Calculations on zinc-blende indium(III) phosphide (+2% [111] uniaxial strain, lateral dimensions fixed) with GFN1-xTB (tight binding) yield a lowest optical phonon at the zone centre (negative if imaginary) of 318.6 cm⁻¹. With DFT-PBEsol, we obtain for TaPdGe (space group P4/nmm) a volume of 16.5 Å³ per atom.